DFT results

We ran MACE-MPA-0 (machine-learned potential) on LaLuSc2O6 in R3, no. 146 and found that its elastic stiffness constant C44 is 41.41 GPa. When Na2Au in I4/mcm, no. 140 is calculated with GGA-PBE (remark: doubtful: it includes the strain energy of another functional's geometry), the ΔEf is -0.3 eV per atom. When Ge2SSe in Pmn2_1, no. 31 (+2.4% biaxial strain in the (010) plane) is calculated with rev-vdW-DF2 (remark: doubtful), the mh* (harmonic average over directions) is 1.159 mₑ. We ran DFT-LDA on Cu2ZnSnO4 in P-3m1, no. 164 (+2.25% biaxial strain in the (0001) plane) and found that its density of states within about 0.2 eV of the Fermi energy is 0.576 states/eV per atom and its largest single-site spin moment (m_max) is 0.000 μ_B. We ran DFT-LDA on Pt3Cu4Al5 in Cmm2, no. 35 and found that its density of states within about 0.4 eV of the Fermi energy is 0.330 states/eV per atom. When WMoTe4 in P-6m2, no. 187 is calculated with PET-OMat-S+D3(BJ) (machine-learned potential) (remark: without LO-TO splitting), the maximum zone-center phonon frequency (no LO-TO splitting) is 288 cm^-1. We ran HSE06 hybrid DFT on Pb2TeS in P-4m2, no. 115 (remark: doubtful: the step to a band edge, which was taken from another method's bands, may not hold here) and found that its theoretical E_gap is 0.4 eV. We ran revPBE on MgPb in Pmma (+3% biaxial strain in the (001) plane) (remark: doubtful) and found that its average electron speed at the Fermi level is 10.13 10⁵ m/s and its elastic strain energy is 6.307 meV per atom. When MgZn2O3 in P3m1, no. 156 (+0.75% biaxial strain in the (0001) plane) is calculated with GGA-PBEsol, the mean atomic volume is 12 Å3/atom. When a 2D form of SnSe2 (+0.5% biaxial strain in its plane) is calculated with HSE06@PBE, the ionization potential is 6.6 eV. When BaSrZr2O6 in Amm2 (-1.5% biaxial strain in the (001) plane, other dimensions held) is calculated with rigid-ion Morse (force field) (remark: doubtful), the elastic strain energy is 9.142 meV per atom and the average in-plane stress (tensile positive) is -6.987 GPa. We ran LDA (VWN) on Sr2OI2 in Cmmm, no. 65 and found that its theoretical E_gap is 2.3 eV. We ran GGA-PBEsol on Cs2NaCl3 in P-3m1 and found that its theoretical E_gap is 4.6 eV. When stishovite (SiO2) in P4_2/mnm, no. 136 is calculated with PBE+D3(BJ) (remark: doubtful: it includes the strain energy of another functional's geometry), the ΔE (vs. C2221 phase) is 58.64 meV per atom. When a 2D form of BiTeI (+1.5% biaxial strain in its plane) is calculated with PET-OMAD-S (machine-learned potential), the elastic strain energy is 2.248 meV per atom and the mean in-plane 2D stress (positive = tensile) is 0.428 N/m. When Au3CuSn4 in P-3m1, no. 164 is calculated with r2SCAN meta-GGA, the lowest optical phonon frequency at Γ (imaginary shown as negative) is 40.00 cm^-1. We ran r2SCAN meta-GGA on In2Al3SbAs4 in Cm, no. 8 and found that its ΔEf is -0.5 eV per atom. We ran PET-OMat-S (machine-learned potential) on NiMo2 in Fm-3m, no. 225 and found that its elastic stiffness constant C11 is 213.5 GPa, its elastic stiffness constant C12 is 208.3 GPa and its elastic stiffness constant C44 is -54.87 GPa. When Rb3PdFeO4 in Cmcm, no. 63 is calculated with PBE+U, the mean atomic volume is 20 Å3/atom. When CuAu-type InGaP2 is calculated with PET-OMat-S (machine-learned potential), the GH is 37.68 GPa, the VRH-averaged elastic modulus E is 95.21 GPa, the elastic stiffness constant C11 is 123.4 GPa, the elastic stiffness constant C12 is 27.54 GPa, the elastic stiffness constant C13 is 49.47 GPa and the elastic stiffness constant C33 is 103.8 GPa. When Ge2SiC3 in P3m1, no. 156 is calculated with rev-vdW-DF2, the ΔEf is 0.8 eV per atom. When CaMg4Co in Cmmm is calculated with GGA-PBE, the largest single-site spin moment (m_max) is 0.670 μ_B. We ran GGA-PBEsol on TiWCr2C2 in P4mm, no. 99 and found that its ΔEf is -0.3 eV per atom. When a 2D form of InTe is calculated with r2SCAN meta-GGA, the EA is 3.7 eV.